La2Pt3AuGa4 [P-4m2]
functional: DFT (r2SCAN)
permittivity at 633 nm (ε1): -7.8
permittivity at 633 nm (ε2): 13

CaSn4Te5 [No. 71]
functional: r2SCAN+rVV10
elastic constant (C44): 15.0 GPa
elastic constant (C55): 60.2 GPa
elastic constant (C66): 16.3 GPa